Calculated properties

## Ta2Se [P4/nmm], freestanding sheet, 2-layer-thick film
rMS-RPBEl results
density of states N(E) averaged over approximately E_F ± 0.2 eV: 0.664 states/eV per atom

## Pu2Pt2In [P4/mbm], (1 0 0) surface plane, 3.8 Å thick
optB86b-vdW results
remark: not the ground state
density of states N(E) averaged over approximately E_F ± 0.2 eV: 3.635 states/eV per atom
electron spin polarization in an energy window around E_F: 89.21 %
highest spin moment of any atom: 5.359 μ_B

## Pt2Te [P63/mmc], (10-10) surface, 13.5 Å film
DFT (r2SCAN) results
remark: doubtful
density of states N(E) averaged over approximately E_F ± 0.2 eV: 0.554 states/eV per atom

## Ru3GeSi2 [P4/mmm], (110) surface, 8.3 Å film
hybrid DFT (HSE06) results
density of states N(E) averaged over approximately E_F ± 0.2 eV: 0.255 states/eV per atom